Computed values

According to r²SCAN, Brᵢ in NiAl [Pm3̄m, no. 221] (most stable site, Br next to 4 Ni and 4 Al) has a ħω_min of the three Br normal modes (frozen host) of 26 meV, a Br LVM energy (middle of 3 modes, fixed host) of 27 meV and a highest Br vibrational frequency ħω in the rigid-lattice approximation of 35 meV.